interstitial H near the interface of nitrided SiO2 on 4H-SiC(11-20), 1.5 Å from interface 2 in a-SiO₂, bonded to 1 N for q = +1 and to 1 Si for q = -1
functional: TASK
remark: one site in one model; a metastable level in HSE06; the defect moves or rebonds away from this site; the same calculation in HSE06 missed its lab check
ε(0/-1) − E_VBM, 4H-SiC: 1.23 eV